First-principles data

compound, space group, method, size of the spin moment per chromium atom with spin-orbit interaction included [Bohr magnetons]
YCrPt6, P4/mmm, DFT (r2SCAN), 3.22